DFT results

Q: What does PBEsol on HSE06 geometries give for Rh on Si's site in 4H-SiC (P63mc) (4H polytype, charge 0, spin 1/2, on the hexagonal site of Si, about Cs symmetry)?
A: The total carbon spin population is 0.46 electrons, the total rhodium spin population is 0.34 electrons and the total silicon spin population is 0.20 electrons.